[r²SCAN+D3(BJ)] Mg2SnS3(10-10) (space group P-3m1), film thickness 6.6 Å: specific surface energy = 0.67 J/m2